Calculated properties

YScAlN₃ (#156) was studied in DFT (PBE), where its mean atomic volume equals 12 Å^3/atom.

Within PET-OMAD-S (machine-learned potential), Ge3SiO8 (Cmmm) (+3% biaxial strain in the (001) plane) is found to have a mean atomic volume of 9 Å^3/atom.

MnVO₃ (#148) (under 6 GPa pressure) was studied in PET-OMat-S (machine-learned potential), where its mean atomic volume equals 11 Å^3/atom.

Mg₃Gd₈Co (#186) was studied in PBE+U, where its enthalpy of formation equals 0.0 eV/atom.

Within DFT (PBEsol), Hf₃Sn (#225) is found to have a density of 13.08 g/cm³, an average nearest-neighbour interatomic distance of 2.999 Å, a unit cell dimension a of 6.926 Å and a mean Hf-site bond distance (CN = 8) of 2.999 Å.

HfMoN₂ (#156) was studied in DFT-LDA, where its calculated energy gap equals 0.0 eV.

Mg₆S₃SeTe₂ (#156) was studied in DFT (PBE), where its orientationally averaged effective hole mass (harmonic average) equals 0.498 m0.

Mn₂Sb₂Te₅ (#164) was studied in PBE+D3(BJ), where its N(E) within ~0.2 eV of E_F equals 0.277 states/eV per atom, its spin polarisation near the Fermi level equals 11.57 % and its highest spin magnetic moment among all atomic sites equals 4.121 μ_B.